Simulation summary

SCAN+rVV10 run on Cs2MgBr4 (space group I4/mmm), (100) surface, 13.4 Å film (remark: doubtful: it includes the strain energy of another functional's geometry) finished: E_surf = 0.24 J m-2
r2SCAN meta-GGA run on Ti2W (space group I4/mmm), (110) facet, 9.0 Å thin film finished: E_surf = 2.23 J m-2
HSE06 hybrid DFT run on Sb4Te3 (space group R-3m), (11-20) surface, 4.3 Å film (remark: doubtful: it includes the strain energy of another functional's geometry) finished: E_surf = 0.27 J m-2
r2SCAN meta-GGA run on NaLuPo2 (space group R-3m), (11-20) facet, 8.8 Å thin film finished: E_surf = 0.48 J m-2
DFT-LDA run on UCuGe (space group P-6m2), (11-20) facet, 6.1 Å thin film finished: E_surf = 1.88 J m-2
r²SCAN+rVV10 run on Ti7Mn2 (space group C2/m), (001) facet, 17.9 Å thin film finished: E_surf = 2.18 J m-2
MACE-MPA-0 (machine-learned potential) run on GdScGe (space group I4/mmm), (100) facet, 8.4 Å thin film finished: E_surf = 1.09 J m-2
HISS+SOC run on YPdAs (space group Pnma), (100) facet, 6.9 Å thin film (remark: doubtful: it includes the strain energy of another functional's geometry) finished: E_surf = 1.45 J m-2
HSE06 hybrid DFT run on Fe2Rh3Cu (space group P-3m1), (10-10) facet, 7.2 Å thin film (remark: doubtful: it includes the strain energy of another functional's geometry) finished: E_surf = 2.79 J m-2
r2SCAN meta-GGA run on Zr3VIn2C2 (space group P3m1), (11-20) surface, 8.1 Å film finished: E_surf = 1.96 J m-2
PET-MAD-S 1.6 (machine-learned potential) run on Pb2CdSeTe2 (space group P3m1), (11-20) facet, 4.4 Å thin film finished: E_surf = 0.16 J m-2
r²SCAN+D4 run on Au2Zn3 (space group Fdd2), (100) surface, 4.6 Å film finished: E_surf = 0.92 J m-2
PET-OMAD-S (machine-learned potential) run on Ba3SnN (space group P63/mmc), (11-20) facet, 7.6 Å thin film finished: E_surf = 0.29 J m-2
HSE06 hybrid DFT run on Sc4Au2CuGa (space group R-3m), (11-20) facet, 11.7 Å thin film (remark: doubtful: it includes the strain energy of another functional's geometry) finished: E_surf = 1.28 J m-2
PET-OMat-S (machine-learned potential) run on Pt2PdSn6 (space group P-3m1), (10-10) facet, 7.9 Å thin film finished: E_surf = 0.60 J m-2
DFT (PBEsol) run on ThAu2Si2 (space group I4/mmm), (100) facet, 8.6 Å thin film finished: E_surf = 1.34 J m-2